Computed values

crystal & symmetry & system & method & result \\
\hline
Sc$_4$CSe$_3$ & Cmmm, orthorhombic & - & r²SCAN & DOS near E$_F$ (about ±0.4 eV) 0.349 states/eV per atom \\
MgNbRuNi & F-43m & - & BEEF-vdW & DOS near E$_F$ (about ±0.4 eV) 0.803 states/eV per atom \\
Ni5Cu3Au & Imm2 & - & GGA-PBEsol & DOS near E$_F$ (about ±0.4 eV) 1.430 states/eV per atom; spin polarization around the Fermi energy -31.25 %; maximum spin magnetic moment on a single atom 0.339 μB; alloy formation enthalpy from the I4/mmm parent compounds Ni$_5$Cu$_4$ and Ni$_5$Au$_4$ 1.536 meV per atom \\
CuRh$_5$Sc$_2$B$_2$ & P4/mbm, tetragonal & $\mathrm{Sc_{Rh}}$[0] (4-fold site), supercell of 40 atoms & GGA-PBEsol & DOS near E$_F$ (about ±0.4 eV) 0.465 states/eV per atom \\
Sc4GeSe3 & I4/mmm & neutral N interstitial, 32-atom cell & HSEsol & DOS near E$_F$ (about ±0.4 eV) 0.288 states/eV per atom \\
Ru$_3$WSi$_2$ & P4/mmm, tetragonal & $\mathrm{V_{Ru}}$[0] (13-fold site), supercell of 24 atoms & r²SCAN & DOS near E$_F$ (about ±0.4 eV) 0.410 states/eV per atom \\
Rh$_4$CdMg$_7$ & C2/m, monoclinic & near configuration & LDA & DOS near E$_F$ (about ±0.4 eV) 0.398 states/eV per atom \\
Sr3PtSn3 & P-1 & - & mBEEF & DOS near E$_F$ (about ±0.4 eV) 0.408 states/eV per atom \\
Ga$_2$Pt$_{11}$CuMg$_2$ & Cm, monoclinic & long dopant–dopant distance & HSE & DOS near E$_F$ (about ±0.4 eV) 0.483 states/eV per atom \\
YNb17C9 & R3m & - & r²SCAN & DOS near E$_F$ (about ±0.4 eV) 0.475 states/eV per atom \\
Fe3Al2Ge & P63/mmc & - & GGA-PBEsol & DOS near E$_F$ (about ±0.4 eV) 0.609 states/eV per atom; spin polarization around the Fermi energy -40.93 %; maximum spin magnetic moment on a single atom 1.534 μB \\
Zr$_3$Ge$_2$ & P4/mbm, tetragonal & $\mathrm{Hf_{Zr}}$ (6-fold site), 16.7% Hf doping & r²SCAN & DOS near E$_F$ (about ±0.4 eV) 0.672 states/eV per atom \\